r²SCAN with broken-symmetry determinants run on OV (q = 0) with three side-site C atoms in zinc-blende SiC under applied strain components of +2%, +2% and −2% finished: singlet–triplet splitting E(singlet) − E(triplet) = 0.15 eV
r²SCAN with independent particles and HSE06's gap, at long wavelengths run on PbLu3V4O16 (I-4), gap: HSE06, wavelength: 589, thickness: 500 finished: independent-particle refractive index in the long-wavelength limit = 2.21, zero-frequency birefringence at the independent-particle level = 0.150
B3LYP-D3(BJ) saddle energies with OrbMol vibrations in transition-state theory and a hole-coating simulation run on dimethylgermanium bis(dimethylamide) (150 °C) finished: log10 of the exposure required for full coverage of the hole, in Pa·s = 1.53
r²SCAN+rVV10 run on YBiSnTe₄ (P2₁/m, No. 11) finished: magnetic moment per atom = 0.00 μB/atom
PET-MAD (on structures that it relaxed, not DFT) run on ThRu₆P₄ (P-6m2, No. 187), (20-21) slab finished: E_a(N₂(g) dissociative adsorption, MLIP//MLIP) = 0.20 eV, MLIP activation barrier E_a for dissociation of adsorbed N₂ at MLIP-optimized geometries = 1.34 eV
r2SCAN meta-GGA run on Y₃MgNi₂Ag (Pmmn, No. 59) finished: V/N = 21.8 Å3/atom
r²SCAN's harmonic phonons run on PbZnF6 (R-3) finished: band-gap ZPR (fixed lattice, r2SCAN phonons) = -614 meV, fixed-cell band-gap renormalisation at 300 K using r2SCAN phonons = -884 meV
VASP (PBE) run on 2H-Al₃GaN₄ (thickness 20 µm, doping 4e15 cm⁻³) finished: V_(BR) = 5960 V, critical electric field strength E_cr = 3.84 MV/cm, log₁₀ of the tunnelling current density J_t at the breakdown voltage = -7.77 A/cm², E_th for impact ionization by holes = 4.68 eV